Simulation summary

With TPSS, we obtain for Bi2Si2O7 (space group C2/m) an average volume per atom of 14.2 Å^3/atom.

Calculations on MgV5Ru6 (space group Immm) with DFT-r2SCAN yield an average volume per atom of 13.4 Å^3/atom.

Calculations on trigonal InGa4AlN3As3 (space group P3) with PET-OMAD-S (machine-learned potential) yield an average volume per atom of 17.1 Å^3/atom.

Calculations on monoclinic Ag4ZnIn2 (space group C2/m) with PET-OMat-S (machine-learned potential) yield an average volume per atom of 19.9 Å^3/atom.